Simulation summary

Compound & Space group & Functional & Remark & Formation energy referenced to the P-31m phases of Pd2Au7 and Cu2Au7 [meV atom⁻¹] \\
\hline
trigonal Au7PdCu & P312, No. 149 & HSE06 & doubtful: it includes the strain energy of another functional's geometry & -7.397 \\